Relaxed structures from a DFT study of a Si vacancy near the interface of HfO2/SiO2 on Si(110)

They can include metastable forms and reference structures, such as a clean host or a free molecule. Learned potentials proposed many of the starting structures, and made any amorphous part.

A periodic cell (H8Hf68O260Si243), relaxed in HSE06:
579
Lattice="10.8885 11.549 0 -10.8885 11.549 0 -0.6497 0.8591 35.8661" pbc="T T T"
Si 2.35 5.868 0.209
Si 2.362 17.408 0.216
Si -2.909 6.014 0.322
Si 1.127 7.924 0.347
Si -4.228 7.986 0.319
Si 6.675 7.983 0.29
Si -8.368 9.864 0.294
Si 2.506 9.871 0.262
Si -2.904 17.556 0.319
Si 7.865 10.047 0.359
Si -3.038 10.052 0.373
Si -4.167 15.522 0.383
Si 6.734 15.519 0.395
Si 1.14 19.463 0.355
Si -2.824 13.605 0.545
Si -8.345 13.696 0.509
Si 2.555 13.694 0.491
Si 1.063 3.953 0.581
Si -9.68 11.77 0.639
Si 1.195 11.783 0.581
Si -4.439 11.946 0.557
Si 6.464 11.939 0.553
Si 8.079 13.602 0.557
Si 1.07 15.495 0.575
Si 3.876 5.973 2.111
Si 3.884 17.517 2.127
Si -5.634 7.917 2.245
Si 5.26 7.916 2.203
Si 3.842 9.807 2.241
Si -1.601 5.992 2.319
Si -0.223 7.934 2.309
Si -7.049 9.81 2.288
Si -1.618 9.869 2.304
Si -5.596 15.62 2.291
Si 5.314 15.624 2.312
Si -1.594 17.538 2.31
Si -0.206 19.478 2.318
Si -1.59 21.42 2.289
Si -5.76 11.768 2.44
Si 5.136 11.763 2.423
Si -7.022 13.733 2.438
Si 3.889 13.736 2.405
Si -1.485 2.1 2.463
Si -0.242 4.066 2.489
Si -0.169 11.729 2.471
Si -1.501 13.654 2.452
Si -0.241 15.611 2.477
Si -0.145 0.179 2.554
Si 2.527 5.998 4.133
Si -4.333 7.905 4.226
Si 1.129 7.906 4.232
Si 6.573 7.907 4.176
Si -2.959 9.822 4.247
Si 2.515 9.805 4.213
Si 7.956 9.823 4.222
Si -4.294 15.624 4.236
Si 2.541 17.543 4.153
Si -2.939 17.55 4.234
Si 1.147 19.454 4.246
Si -2.938 6.009 4.255
Si -8.369 9.809 4.275
Si -4.318 11.745 4.292
Si 1.194 11.743 4.327
Si 6.593 11.742 4.262
Si -8.408 13.714 4.348
Si -2.967 13.675 4.285
Si 2.491 13.716 4.29
Si 7.941 13.671 4.29
Si 1.155 15.645 4.337
Si 6.615 15.626 4.268
Si 1.147 4.101 4.354
Si -9.7 11.741 4.453
Si 3.848 5.989 6.104
Si 5.216 7.898 6.094
Si 3.88 9.826 6.14
Si -5.684 15.611 6.129
Si 3.857 17.534 6.137
Si -1.57 17.554 6.149
Si -1.572 2.133 6.213
Si -1.601 6.007 6.193
Si -5.674 7.902 6.17
Si -0.216 7.909 6.17
Si -7.03 9.823 6.228
Si -1.6 9.822 6.177
Si -0.231 11.749 6.177
Si -5.685 11.754 6.204
Si 5.226 11.762 6.162
Si -1.587 13.68 6.203
Si 3.879 13.697 6.179
Si -0.228 15.621 6.242
Si 5.235 15.622 6.171
Si -0.193 19.456 6.178
Si -1.575 21.373 6.16
Si -0.236 4.08 6.262
Si -7.039 13.68 6.256
Si 10.673 11.751 6.353
Si 6.545 7.896 8.013
Si 7.899 9.813 8.035
Si 1.157 11.757 8.046
Si -4.277 15.631 7.991
Si -2.944 17.556 8.038
Si -2.962 6.006 8.116
Si 2.497 5.975 8.066
Si -4.377 7.917 8.125
Si 1.157 7.923 8.076
Si -2.994 9.824 8.096
Si 2.515 9.84 8.069
Si -4.346 11.753 8.126
Si 6.584 11.773 8.072
Si -2.966 13.68 8.124
Si 2.51 13.692 8.091
Si 7.959 13.698 8.126
Si 6.589 15.614 8.097
Si 2.515 17.516 8.104
Si 1.157 19.45 8.111
Si 1.15 4.054 8.17
Si -8.395 9.833 8.184
Si -8.407 13.667 8.207
Si 1.141 15.604 8.162
Si -9.77 11.732 8.333
Si 5.148 7.883 9.898
Si -0.265 11.738 9.883
Si -5.611 15.603 9.884
Si -1.562 17.53 9.932
Si -1.652 21.34 9.95
Si -1.531 2.135 10.034
Si 3.843 5.941 10.008
Si -1.492 5.98 9.959
Si -0.221 7.95 9.979
Si -1.631 9.839 10.005
Si 3.85 9.848 10.021
Si 5.206 11.773 9.97
Si -1.572 13.671 10.036
Si 3.833 13.704 10.035
Si 5.263 15.585 10.036
Si -0.231 19.455 10.003
Si -0.146 4.053 10.134
Si -5.784 7.949 10.053
Si -5.72 11.734 10.05
Si -6.983 13.717 10.084
Si -0.239 15.614 10.084
Si 3.859 17.486 10.067
Si -7.204 9.893 10.231
Si 10.558 11.695 10.255
Si 6.567 7.811 11.719
Si -4.171 15.53 11.726
Si -2.847 5.995 11.825
Si -4.252 7.869 11.812
Si 7.854 9.743 11.83
Si 1.064 11.77 11.756
Si 6.616 11.766 11.83
Si 6.824 15.559 11.832
Si -2.931 17.493 11.799
Si 1.171 7.988 11.863
Si -4.352 11.782 11.936
Si 2.311 13.742 11.864
Si 1.154 19.398 11.911
Si 2.493 6.123 11.973
Si -2.958 9.836 11.975
Si 2.48 9.916 11.965
Si -2.888 13.596 11.994
Si 8.08 13.587 11.967
Si 2.483 17.491 12.004
Si 0.963 15.63 12.127
Si 1.14 4.193 12.159
Si -8.713 9.963 12.242
Si -7.832 14.402 12.179
Si 0.015 22.892 12.652
Si -5.894 15.622 13.211
Si 5.325 15.645 13.525
Si -1.451 21.133 13.543
Si 5.138 12.004 13.603
Si 3.793 13.888 13.601
Si -5.572 7.97 13.7
Si 5.369 8.044 13.666
Si 4.078 9.949 13.724
Si -0.194 11.664 13.696
Si -5.849 11.924 13.738
Si -0.224 19.182 13.748
Si -1.599 5.916 13.79
Si 4.013 6.088 13.791
Si -0.116 7.761 13.781
Si -1.468 9.642 13.835
Si -6.906 9.854 13.786
Si -1.758 17.433 13.808
Si 4.01 17.531 13.81
Si -1.396 1.715 13.884
Si -0.355 3.93 14.083
Si -7.772 13.216 14.112
Si -1.724 13.404 14.092
Si -0.51 15.484 14.126
O -8.932 12.162 14.619
O 1.161 11.805 14.677
H 5.881 12.252 14.843
O -5.559 15.204 14.809
H -2.548 6.085 14.926
O 6.442 8.422 14.853
H -2.728 17.647 14.918
O -4.604 8.324 14.979
H -5.089 12.103 14.969
O 3.267 14.312 15.138
O -2.076 21.093 15.089
O 0.803 7.829 15.176
O 8.577 12.82 15.226
O 5.603 15.501 15.187
O 0.624 19.253 15.19
O 3.494 5.455 15.258
O -2.182 9.277 15.281
O -7.87 14.318 15.336
O 3.465 17 15.303
O -7.069 9.63 15.423
O 3.865 9.717 15.351
O -2.679 12.977 15.39
O 0.233 4.201 15.623
O 0.221 15.728 15.608
Si 7.373 9.31 15.827
Si -6.86 15.528 15.769
Si 4.086 15.564 15.844
O 0.692 21.801 15.762
Si -3.652 9.181 15.951
O 6.919 10.847 16.097
Si -9.388 11.62 16.061
O -4.042 10.741 16.168
Si 1.212 11.52 16.252
Si 0.829 20.306 16.381
O 0.389 10.142 16.456
Si 7.821 12.135 16.531
Si 0.911 8.613 16.574
Si -3.263 12.092 16.635
Si -7.499 9.806 16.943
Si 3.437 9.914 16.869
O 2.672 11.341 16.907
O -10.284 12.663 16.858
O 0.51 12.718 17.01
O -8.158 11.284 17.055
Si -0.085 16.047 17.149
Si -0.146 4.432 17.163
O 7.31 8.528 17.232
O 2.421 8.675 17.152
O 2.256 20.203 17.153
O -1.403 16.98 17.326
O -1.5 5.306 17.362
O -3.711 8.423 17.359
O 6.793 13.07 17.419
O -6.681 15.489 17.357
O 4.065 15.451 17.429
O -4.336 12.94 17.523
O -0.27 20.132 17.545
O -2.071 11.636 17.631
O 8.941 11.621 17.58
O -0.01 7.962 17.698
O 1.148 16.796 17.879
O -0.442 3.063 17.959
O 1.039 5.184 17.97
O -0.438 14.748 18.04
O -6.386 9.747 18.104
O 4.537 9.93 18.055
Si 0.567 1.856 18.279
Si 0.494 13.496 18.4
O -3.78 17.486 18.539
Si -2.224 5.714 18.723
O -3.813 5.854 18.687
Si -2.195 17.346 18.663
O -8.885 13.844 18.903
Si 6.615 13.389 19.02
O 1.942 13.886 19.018
Si -4.325 13.341 19.097
O -1.84 18.92 19.091
Hf -3.996 19.516 19.058
Si -0.397 19.705 19.08
O -1.881 7.297 19.156
Hf -3.992 7.915 19.205
Si -0.374 7.953 19.251
O -3.549 14.718 19.3
Hf -7.175 15.245 19.26
Hf 3.688 15.284 19.344
O 7.396 14.738 19.352
O 0.003 0.95 19.54
Hf -1.714 11.105 19.477
Hf 9.167 11.156 19.46
Si 1.325 17.215 19.458
Si 1.252 5.459 19.572
O 4.812 7.92 19.6
Si 4.253 9.489 19.61
O -0.077 12.56 19.628
O 0.732 18.721 19.635
O -6.061 7.868 19.741
Si -6.627 9.431 19.689
O -5.834 13.593 19.727
O 5.094 13.629 19.658
O 2.84 5.515 19.762
O 7.74 9.642 19.795
O 2.899 17.157 19.755
O -3.119 9.612 19.875
O 7.314 12.167 19.885
O 0.588 6.893 19.992
O -0.464 9.401 19.965
O -3.566 12.164 19.96
O -1.903 16.578 20.05
O -0.505 21.027 20.004
O -1.837 4.976 20.11
O 2.767 9.806 20.097
O -8.112 9.762 20.164
O 0.573 16.186 20.429
O -5.838 16.352 20.413
O 0.609 4.266 20.451
O 5.051 16.313 20.562
O -5.591 10.131 20.701
O 5.263 10.134 20.689
Hf -3.871 16.109 20.671
Hf -3.849 4.545 20.751
O -4.164 18.289 20.941
O -4.127 6.705 21.045
Hf -9.248 13.028 21.018
Hf 1.666 12.966 21.048
O -7.846 14.489 21.059
O 3.046 14.474 21.105
Hf 4.526 6.645 21.358
Hf 6.951 10.758 21.533
O -1.796 11.292 21.51
O 9.054 11.298 21.507
Hf 4.557 18.188 21.474
Hf -3.924 10.776 21.592
O -7.705 12.031 21.756
O 3.241 12.013 21.777
Hf -0.741 4.574 21.917
Hf -6.272 13.641 21.944
Hf 4.647 13.65 21.949
Hf -0.771 16.394 21.907
O 3.107 7.95 21.964
O -10.147 11.193 21.984
O 0.776 11.178 21.953
O -4.491 14.631 22.018
O -1.282 7.501 22.135
Hf 2.534 9.982 22.117
O 6.451 14.59 22.072
O -1.299 18.882 22.061
O 3.159 19.523 22.078
Hf -8.38 10.004 22.154
Hf -0.874 20.935 22.19
Hf -0.836 9.472 22.254
O -2.734 5.018 22.528
O -2.845 16.595 22.497
O -3.049 20.721 22.486
O -3.059 9.231 22.607
O -5.213 11.999 22.607
O 5.72 12.001 22.599
O -1.423 2.814 22.695
O 3.449 5.57 22.744
O -1.368 14.563 22.682
O 1.04 2.153 22.79
Hf -3.08 7.127 22.819
O 1.064 13.68 22.785
O 3.438 17.129 22.826
Hf -3.159 18.666 22.771
O 0.555 5.526 22.946
O 0.966 20.308 22.915
O 1.005 8.794 22.963
O 0.601 17.108 23.025
O -5.218 7.394 23.131
O 5.626 7.399 23.057
Hf 10.181 12.382 23.223
Hf -0.745 12.494 23.203
Hf 1.813 6.965 23.41
Hf 1.839 18.539 23.485
O 3.826 10.001 23.735
O -7.111 14.431 23.681
O 3.804 14.426 23.694
Hf -3.273 14.543 23.696
O -7.071 10.034 23.764
O -2.645 12.629 23.758
Hf 7.618 14.404 23.773
O -1.071 10.56 23.895
O 8.286 12.482 23.935
O -1.092 21.984 23.853
O -4.884 16.251 24.428
Hf 4.994 11.656 24.547
O 6.01 16.209 24.459
Hf -6.85 16.381 24.492
Hf 4.048 16.356 24.541
Hf -5.98 8.5 24.623
Hf 4.919 8.476 24.605
O -4.572 10.13 24.638
O 6.323 10.107 24.597
Hf -5.873 11.699 24.574
Hf -8.948 13.827 24.715
Hf 1.931 13.84 24.709
O -2.534 18.31 24.733
O -2.528 6.687 24.759
O 3.362 7.094 24.786
O -4.802 13.441 24.783
O 6.085 13.39 24.805
O 3.374 18.673 24.875
O -10.639 12.649 24.99
O 0.191 12.756 24.986
O 2.122 4.258 25.243
O 3.147 12.317 25.227
O 0.718 6.764 25.339
O -7.714 12.33 25.253
O 2.121 15.811 25.265
Hf -2.59 10.472 25.42
Hf 8.317 10.553 25.407
O 0.714 18.365 25.384
O -2.909 15.098 25.624
O -2.918 3.489 25.662
Hf -3.725 5.427 26.021
O -4.992 7.073 26.012
O -1.17 9.15 25.954
Hf -3.712 17.01 25.998
O -5.01 18.638 25.983
O -1.143 20.784 26.022
Hf -1.055 7.276 26.11
Hf -1.068 18.903 26.123
O -1.986 12.003 26.416
O 8.939 12.018 26.494
O 3.918 5.409 26.632
O -6.352 9.225 26.592
O 4.518 9.222 26.568
O -5.594 11.802 26.637
O 5.249 11.789 26.611
Hf -4.406 13.909 26.718
O 3.919 16.942 26.657
Hf 1.79 5.655 26.782
Hf 6.456 13.87 26.753
Hf 1.777 17.213 26.804
O -9.262 13.594 26.874
O 1.616 13.591 26.868
Hf -0.088 12.08 27.016
O -3.493 9.816 27.099
O 7.371 9.864 27.059
Hf -10.945 12.06 27.06
O -6.446 14.109 27.201
O 4.424 14.097 27.211
O -2.275 6.101 27.325
O 1.728 10.834 27.35
O -2.285 17.697 27.316
Hf 4.465 7.335 27.445
O -9.12 10.827 27.381
Hf 3.254 12.34 27.389
Hf -7.604 12.35 27.408
O -4.635 15.837 27.383
O 6.253 15.796 27.421
Hf -6.418 7.329 27.452
O 0.176 4.679 27.572
O 2.452 7.536 27.585
O 0.161 16.232 27.575
O 2.456 19.075 27.621
Hf -5.15 10.198 27.918
Hf 5.719 10.207 27.896
O -0.123 7.421 27.981
O -0.125 18.98 27.999
Hf 1.118 9.037 28.26
Hf 1.137 20.586 28.288
O -0.427 13.316 28.442
Hf -6.453 15.732 28.419
Hf 4.417 15.726 28.431
O -0.387 1.758 28.487
O 2.495 4.545 28.457
O -0.494 10.462 28.475
O 6.839 13.109 28.505
O -4.027 13.222 28.503
O 2.475 16.087 28.47
O -0.453 22.02 28.525
Hf 1.064 3.05 28.696
Hf 1.042 14.594 28.691
O -5.558 8.504 28.94
O 5.335 8.509 28.921
Hf -1.1 5.67 28.988
O -6.575 11.434 29.012
O 4.28 11.424 28.994
Hf -1.113 17.229 28.983
O -5.968 17.616 29.017
O 4.916 17.607 29.025
O -8.238 13.371 29.26
O 2.624 13.366 29.256
O -2.844 11.305 29.646
O -2.616 4.613 29.727
O 8.082 11.275 29.716
O -2.634 16.176 29.728
Si -1.376 10.656 29.832
Si -1.329 22.203 29.886
Si -3.565 12.723 29.953
Si 7.316 12.675 29.976
O 0.213 4.338 30.14
O 1.733 8.951 30.068
O 0.194 15.877 30.135
O 1.759 20.509 30.095
O -6.216 14.844 30.331
O 4.673 14.825 30.333
O -1.667 9.197 30.364
O -1.586 20.733 30.404
O -1.164 6.758 30.639
Hf -5.537 7.224 30.637
Hf 5.362 7.234 30.624
Hf -6.779 12.683 30.594
Hf 4.093 12.67 30.578
O -2.541 13.749 30.638
O 8.319 13.735 30.638
O -1.167 18.286 30.653
O -0.489 11.515 30.868
O 6.018 12.429 30.895
O -4.852 12.471 30.888
O -0.44 23.058 30.921
O -3.674 7.567 31.023
O -3.664 19.153 31
Si -2.72 3.738 31.07
Si -2.721 15.3 31.072
Si -2.115 7.916 31.21
Si -2.099 19.459 31.222
O -6.898 8.388 31.408
O 3.975 8.383 31.368
Si 2.384 8.488 31.494
Si 2.4 20.049 31.524
O 0.439 2.33 31.679
Si 0.053 3.907 31.714
O 0.404 13.871 31.678
Si 0.042 15.455 31.713
Si -5.703 15.601 31.726
Si 5.184 15.591 31.726
O 4.827 17.137 31.696
O -6.039 17.153 31.697
O 1.766 7.059 31.936
O -4.106 15.444 31.879
O 6.783 15.454 31.874
O 1.776 18.619 31.955
O -1.502 4.084 32.103
O 3.27 11.797 32.131
Si -0.253 12.453 32.145
O -1.508 15.651 32.11
O -7.583 11.799 32.158
Si -11.094 12.468 32.181
O 1.083 4.682 32.682
O 1.996 9.526 32.652
O 1.089 16.227 32.668
O 2.006 21.093 32.679
O -1.926 8.322 32.764
O -6.481 14.688 32.844
O 4.423 14.679 32.849
O -1.935 19.848 32.783
O -1.637 12.651 32.955
O 9.303 12.685 32.987
Si 2.259 11.038 33.141
O 0.83 11.778 33.115
Si 1.254 6.216 33.205
Si -8.594 11.05 33.177
O -10.01 11.819 33.168
Si 1.267 17.756 33.209
O -0.218 6.626 33.697
O -0.204 18.166 33.705
Si -1.347 7.686 34.107
Si -1.337 19.218 34.119
O 2.229 6.433 34.502
Si -1.962 12.702 34.529
Si -6.564 14.638 34.474
Si 4.335 14.629 34.476
O 2.242 17.963 34.509
Si 8.934 12.699 34.551
O -8.152 10.94 34.748
O 2.708 10.942 34.709
O -2.511 6.916 34.92
O -2.756 11.342 34.937
O 8.111 11.341 34.9
O -2.495 18.434 34.928
H -5.788 8.807 35.001
O -0.665 8.842 35.011
H 5.136 8.814 34.957
O -5.889 13.268 35.032
O 5.011 13.26 35.031
O -2.777 14.044 34.955
O 8.129 14.049 34.966
O -8.1 14.646 34.979
O 2.791 14.636 34.957
O -5.798 15.984 34.971
O 5.094 15.973 34.993
O -0.66 20.377 35.025
O -0.573 1.196 35.346
H -0.536 4.636 35.314
O -0.542 12.804 35.25
H -0.523 16.182 35.303
